Simulation summary

Q: What does PBE give for orthorhombic hafnium iridium silicide (HfIrSi$_2$) in Pmn2$_1$?
A: The unit-cell parameter a is 4.039 angstrom, the b-axis lattice constant is 5.773 angstrom, the lattice parameter c is 5.280 angstrom, the volumetric mass density is 11.51 g/cc, the mean NN distance is 2.551 angstrom and the shortest interatomic contact is 2.472 angstrom.